FeCaO₂Br (C2/m)
functional: r²SCAN+U shifted to the HSE06 gap
refractive index at long wavelengths: 1.94
electronic permittivity: 3.75
refractive index at 589 nm: 1.99
birefringence at long wavelengths: 0.101
birefringence at 589 nm: 0.122
Abbe number: 21

ordered K₁.₅Na₀.₅RuO₄ (C2/c)
functional: r²SCAN
gap slope with pressure: -35.0 meV/GPa
calculated gap slope with log volume: 1.02 eV
calculated least direct gap slope with log volume: 0.86 eV
log moment slope with log volume: 0.06
hydrostatic bulk modulus: 29.2 GPa

CsKNpCl6 (P-31c)
functional: r²SCAN+rVV10
magnetic moment: 0.3 μB per atom

Hf₃AlN₂ (P6₃/mmc)
functional: r²SCAN
colour CIELAB (L*): 83
colour CIELAB (a*): -2
colour CIELAB (b*): 9
colour CIELAB (C*): 9